DFT results

BiSbSeTe2, two-dimensional (2D) nanosheet, +4.5% uniaxial strain in its plane, at right angles to a shortest lattice vector by DFT-PBEsol → directionally averaged hole effective mass (harmonic mean) 0.386 mₑ, energy relative to the unstrained structure 11.12 meV atom⁻¹, uniaxial stress as force per unit width (positive for tension) 2.650 N/m
ordered W0.25Mo0.75Te2 [Imm2], -0.5% biaxial strain in the (010) plane by DFT (LDA) (remark: doubtful) → directionally averaged hole effective mass (harmonic mean) 0.659 mₑ
BaHfO2S [P4/mmm] by DFT-PBE (remark: doubtful) → directionally averaged hole effective mass (harmonic mean) 1.574 mₑ
Zr3TiO8 [I-42m], +1% biaxial strain in the (110) plane by DFT-PBEsol → directionally averaged hole effective mass (harmonic mean) 1.633 mₑ, energy relative to the unstrained structure 0.661 meV atom⁻¹, mean in-plane stress σ∥ (positive = tensile) 1.200 GPa
LaYAl2O6 [I-42m], at 1.5 GPa by DFT-PBE (remark: doubtful) → directionally averaged hole effective mass (harmonic mean) 1.102 mₑ
InSc2Y3N6 [Cm] by DFT (LDA) → directionally averaged hole effective mass (harmonic mean) 0.555 mₑ
CaB2SnO6 [R-3] by optB88-vdW (remark: doubtful) → directionally averaged hole effective mass (harmonic mean) 2.897 mₑ
ordered In0.2Ga0.6Al0.2P0.2As0.8 [Cm] by DFT-PBEsol → directionally averaged hole effective mass (harmonic mean) 0.308 mₑ